Calculated properties

1. HfTa3Cr8 in P-4m2: hybrid DFT (HSE06) atomic volume 13.7 A^3/atom
2. Ag4SnIn in P4/mmm: PET-OMat-S (machine-learned potential) atomic volume 20.2 A^3/atom